At the DFT-LDA level, VSnS₂Se₂ [Pm] (remark: doubtful: it includes the strain energy of another functional's geometry) shows a ΔHf of -0.5 eV/atom. At the DFT (PBEsol) level, CaMg3Hg4As4 [P1] shows a ΔHf of -0.3 eV/atom. According to DFT (PBEsol), BeCdPb2As4 [I-42m] has a ΔHf of 0.0 eV/atom. According to AM05, Pt₆Al₈Si [R3̄] has a ΔHf of -0.9 eV/atom.